| formula | symmetry | system | functional | result |
|---|---|---|---|---|
| TiMo3 | Fm-3m | - | HSE | formation energy -0.1 eV/atom |
| monoclinic Sr$_{3}$MoS$_{6}$ | #12 | - | PBEsol+DMFT | largest long-lived d-shell local moment in the paramagnetic state 0.070 Bohr magnetons; largest instantaneous d-shell moment m$_{inst}$ 1.735 Bohr magnetons |
| monoclinic ordered In$_{0.6}$Al$_{0.3}$Ga$_{0.1}$P | #6 | biaxial ε$_{∥}$ = -3%, (100) plane | r²SCANh | theoretical smallest valence-to-conduction band gap at the same k-point 1.962 eV |
| Ag7AuGa2Sb | Cm | - | MACE-MPA-0 (machine-learned potential) | volume 18 Å3/atom |